crystal, symmetry, functional, remark, incompressibility [GPa]
AlGa5Te6, Cm, rVV10, doubtful: it relaxed to a cell whose proportions differ from the given one's by over 8%, 26